Calculated properties

Calculations on ZrMoNi2Ge4 in P4mm with DFT (PBEsol) yield a net magnetization of 0.02 Bohr magnetons per atom.
Calculations on Y2Ir2Co in Immm with TPSS yield a net magnetization of 0.32 Bohr magnetons per atom.